Calculated properties

Ba3 I2 S4 (space group C2/c, No. 15), (001) slab, half a plane of S termination above I, S, 3 Ba, S, I and 2 S by r2SCAN+rVV10 -> surface energy σ 0.50 J m⁻²
LaRh2Si2 (space group I4/mmm), (001) surface, ending in half a plane of La over Si by r2SCAN meta-GGA -> surface energy σ 1.43 J m⁻²
BaSnS3 (space group Pnma), (011) surface, ending in Ba over S by r2SCAN+rVV10 -> surface energy σ 0.61 J m⁻²
Ir1 Ni1 O6 Pt1 (space group P$\bar{3}$1c, No. 163), (10$\bar{1}$2) slab, 2 O termination above 2 O and PtIr by r2SCAN meta-GGA -> surface energy σ 1.12 J m⁻²
B2 La3 N4 (space group Immm, No. 71), (011) slab, half a plane of La termination above N by r2SCAN meta-GGA -> surface energy σ 1.34 J m⁻²
CuMoO$_{4}$-III, (001) slab, O termination above O and Mo by r2SCAN meta-GGA -> surface energy σ 0.37 J m⁻²
Ag1 C2 O6 Y1 (space group C2/c, No. 15), (001) slab, O termination above O and CO by r2SCAN meta-GGA -> surface energy σ 0.53 J m⁻²
LaZn2AlGe (space group P4/nmm), (112) surface, ending in ZnGe over La2Zn2Al2 by r2SCAN meta-GGA -> surface energy σ 0.95 J m⁻²
Mo3 Nb2 Ta1 (space group P4/mmm, No. 123), (103) slab, Mo3 Nb2 Ta1 termination above Mo3 Nb2 Ta1 by r2SCAN meta-GGA -> surface energy σ 2.80 J m⁻²
InGeS3 (space group P-31m), (2-1-15) surface, ending in Ge0.5S1.5 (out of InGeS3) over InGe0.5S1.5 (out of InGeS3) and InGeS3 by r2SCAN+rVV10 -> surface energy σ 0.32 J m⁻²
As1 Cr1 La1 O1 (space group P4/nmm, No. 129), (100) slab, As1 Cr1 La1 O1 termination above As1 Cr1 La1 O1 by r2SCAN meta-GGA -> surface energy σ 1.11 J m⁻²
Bi4 O3 Sr10 (space group I4/mmm, No. 139), (101) slab, half a plane of SrO termination above Sr, SrO and Sr by r2SCAN+rVV10 -> surface energy σ 0.49 J m⁻²
GeAs2Te4 (space group R-3m), (0001) surface, ending in Te over As by r2SCAN+rVV10 -> surface energy σ 0.17 J m⁻²
Ag1 O8 Ru1 S2 (space group C2/m, No. 12), (001) slab, half a plane of Ag termination above O by r2SCAN meta-GGA -> surface energy σ 0.38 J m⁻²
Ti6N (space group P-31m), (0001) surface, ending in 3 Ti over N by r2SCAN meta-GGA -> surface energy σ 2.43 J m⁻²
Mg1 Y2 Zn4 (space group C2/m, No. 12), (010) slab, Mg1 Y2 Zn4 termination above Mg1 Y2 Zn4 by r2SCAN meta-GGA -> surface energy σ 1.27 J m⁻²
Ba1 Fe1 La2 S5 (space group I4/mcm, No. 140), (101) slab, half a plane of S termination above La by r2SCAN meta-GGA -> surface energy σ 0.68 J m⁻²
Sr2ZnBi2 (space group Ibam), (010) surface, ending in Sr over Bi by r2SCAN+rVV10 -> surface energy σ 0.47 J m⁻²
gamma-Mg$_{2}$GeO$_{4}$, (100) slab, half a plane of Mg$_{2}$O$_{4}$ termination above Ge by r2SCAN meta-GGA -> surface energy σ 1.66 J m⁻²
Ca4 Mg1 Se5 (space group R$\bar{3}$m, No. 166), (10$\bar{1}$7) slab, half a plane of Mg termination above Se by r2SCAN+rVV10 -> surface energy σ 0.66 J m⁻²
IrIn3 (space group P42/mnm), (111) surface, ending in half a plane of In over In by r2SCAN meta-GGA -> surface energy σ 0.77 J m⁻²
orthorhombic AgAlO$_{2}$, (100) slab, O termination above AgAl by r2SCAN meta-GGA -> surface energy σ 1.29 J m⁻²
ZrAl3-type MgPd$_{3}$, (114) slab, MgPd$_{3}$ termination above MgPd$_{3}$ by r2SCAN meta-GGA -> surface energy σ 1.38 J m⁻²
BaIrZnGa2 (space group P4/mmm), (001) surface, ending in half a plane of BaZn over IrGa2 by r2SCAN meta-GGA -> surface energy σ 0.92 J m⁻²
FeB4 (space group Pnnm), (100) surface, ending in half a plane of Fe over B by r2SCAN meta-GGA -> surface energy σ 2.22 J m⁻²
InNbF6 (space group Fm-3m), (110) surface, ending in 2 F over InNbF2 by r2SCAN meta-GGA -> surface energy σ 0.07 J m⁻²
DyPtP (space group P-6m2), (0001) surface, ending in half a plane of Dy over PtP by r2SCAN meta-GGA -> surface energy σ 1.70 J m⁻²
Cd1 Hg1 Te2 (space group Cm, No. 8), (010) slab, Cd1 Hg1 Te2 termination above Cd1 Hg1 Te2 by r2SCAN+rVV10 -> surface energy σ 0.31 J m⁻²
orthorhombic BaSi$_{2}$, (010) slab, Si termination above Ba$_{2}$Si$_{2}$ by r2SCAN meta-GGA -> surface energy σ 0.54 J m⁻²
Ba1 Li2 Mg2 Si2 (space group R$\bar{3}$m, No. 166), (01$\bar{1}$2) slab, half a plane of Ba termination above Li by r2SCAN meta-GGA -> surface energy σ 0.71 J m⁻²
Ag1 Cd2 Ga1 Te4 (space group I$\bar{4}$2m, No. 121), (101) slab, half a plane of Ag termination above Te by r2SCAN+rVV10 -> surface energy σ 0.45 J m⁻²
AgSn2(PO4)3 (space group R-3c), (01-12) surface, ending in half a plane of AgO2 over PO2 by r2SCAN meta-GGA -> surface energy σ 0.84 J m⁻²